Simulation summary

| crystal | space group | functional | remark | average nearest-neighbor distance at the 12-coordinate Tl site [Å] |
|---|---|---|---|---|
| Tl3Ag5 | #12 | r²SCAN | doubtful: the cells may differ in a second way, such as a distortion that only some of them made, so their differences needn't come from the stated change | 3.179 |